Simulation summary

Calculations on Zr2CuSi2 [C2/m, no. 12] with r2SCAN yield a copper electric field gradient (Vzz) of -1.82 ×10²¹ V/m², an EFG asymmetry parameter η at the Cu site of 0.81, a magnitude of the Cu quadrupole coupling constant of 9.67 MHz and a highest nuclear quadrupole resonance frequency of copper of 5.33 MHz.
Calculations on TbCd3 [P6_3/mmc, no. 194] with r2SCAN yield a cadmium electric field gradient (Vzz) of -6.14 ×10²¹ V/m² and an EFG asymmetry parameter η at the Cd site of 0.96.
Calculations on C6H10Cl2N2 [C2/c, no. 15] with r²SCAN+rVV10 yield a nitrogen electric field gradient (Vzz) of 3.01 ×10²¹ V/m², an EFG asymmetry parameter η at the N site of 0.18, a magnitude of the N quadrupole coupling constant of 1.49 MHz, a highest nuclear quadrupole resonance frequency of nitrogen of 1.18 MHz, a chlorine electric field gradient (Vzz) of -3.23 ×10²¹ V/m² and an EFG asymmetry parameter η at the Cl site of 0.43.
With r²SCAN+rVV10, we obtain for ordered Ba0.5Sr0.5LaSe2 [P2/m, no. 10] a barium electric field gradient (Vzz) of -2.17 ×10²¹ V/m², an EFG asymmetry parameter η at the Ba site of 0.73, a magnitude of the Ba quadrupole coupling constant of 12.4 MHz, a highest nuclear quadrupole resonance frequency of barium of 6.73 MHz, a strontium electric field gradient (Vzz) of -1.03 ×10²¹ V/m² and an EFG asymmetry parameter η at the Sr site of 0.49.
Calculations on Ti6ZnBi [Pm-3, no. 200] with r2SCAN yield a titanium electric field gradient (Vzz) of -2.00 ×10²¹ V/m², an EFG asymmetry parameter η at the Ti site of 0.40, a magnitude of the Ti quadrupole coupling constant of 11.9 MHz, a highest nuclear quadrupole resonance frequency of titanium of 2.52 MHz, a zinc electric field gradient (Vzz) of -0.41 ×10²¹ V/m² and an EFG asymmetry parameter η at the Zn site of 0.00.
Calculations on SrSn4 [Imma, no. 74] with r2SCAN yield a strontium electric field gradient (Vzz) of 1.91 ×10²¹ V/m², an EFG asymmetry parameter η at the Sr site of 0.29, a magnitude of the Sr quadrupole coupling constant of 14.1 MHz and a highest nuclear quadrupole resonance frequency of strontium of 2.33 MHz.
With r2SCAN, we obtain for LaPdPtIn [P-3m1] a lanthanum electric field gradient (Vzz) of -7.76 ×10²¹ V/m², an EFG asymmetry parameter η at the La site of 0.00, a magnitude of the La quadrupole coupling constant of 38.6 MHz, a highest nuclear quadrupole resonance frequency of lanthanum of 8.28 MHz, a palladium electric field gradient (Vzz) of 3.67 ×10²¹ V/m² and an EFG asymmetry parameter η at the Pd site of 0.00.
Calculations on Sr2BiSb2 [Immm] with r²SCAN+rVV10 yield a strontium electric field gradient (Vzz) of 1.86 ×10²¹ V/m², an EFG asymmetry parameter η at the Sr site of 0.11, a magnitude of the Sr quadrupole coupling constant of 13.7 MHz, a highest nuclear quadrupole resonance frequency of strontium of 2.28 MHz, a bismuth electric field gradient (Vzz) of -126 ×10²¹ V/m² and an EFG asymmetry parameter η at the Bi site of 0.46.